HSE06 gives Pd2Ba4TeS (space group Imma, #74) a formation energy referenced to the Imma phases of Ba2PdS and Ba2PdTe of 33.72 meV atom⁻¹.